Simulation summary

MoO5U (Pcca, #54) / r2SCAN+U / mass per unit volume: 7.04 g cm⁻³ / E_hull (compound itself excluded from the hull): -16 meV/atom